Computed values

Q: What does rev-vdW-DF2 give for MoO2Cl2(a) + AlH2(a) → AlH2Cl(a) + MoO2Cl(a) on a Mo(110) surface (remark: this method missed its lab check; close to its periodic image, so may depend on the cell's size; only an estimate, as no saddle converged)?
A: The activation barrier from the separately adsorbed reactants is 0.54 eV.

Q: What does rev-vdW-DF2 give for the RuCl4 + Si → RuCl3 + SiCl reaction with all species adsorbed on Ru(0001) (remark: this method missed its lab check; close to its periodic image, so may depend on the cell's size)?
A: The activation barrier from the separately adsorbed reactants is 0.92 eV.

Task: estimate the optB88-vdW//rev-vdW-DF2 result for the CH3CH + O → CH2CH + OH reaction with all species adsorbed on Rh(211) (remark: the same calculation in rev-vdW-DF2 missed its lab check).
Answer: activation barrier from the separately adsorbed reactants 1.10 eV

Task: estimate the RPBE//rev-vdW-DF2 result for the ligand-elimination step Ir(CH2CHCH2)* + O* → Ir* + CH2CH(CH2)O* on Ir(111) (remark: the saddle is only one stage's, and another may be higher; DFT didn't follow the whole path).
Answer: activation barrier from the separately adsorbed reactants 2.16 eV